Calculated properties

## RuNi2Cu2Al5 (P4mm, no. 99)
GGA-PBEsol results
average volume per atom: 13 Å³/atom